First-principles data

1. Ni-site Zn in the Σ5 (310)/[001] symmetric tilt GB of NiAl with the CsCl structure, boundary loaded with 3.86 solute atoms per nm²: r²SCAN (remark: the solute changed the boundary's structure) nearest-neighbor Zn-Ni distance (shortest) 2.35 Å, nearest-neighbor Zn-Al distance (shortest) 2.68 Å, d_min(Zn-Zn) 2.86 Å, normal expansion relative to the clean grain boundary 0.15 Å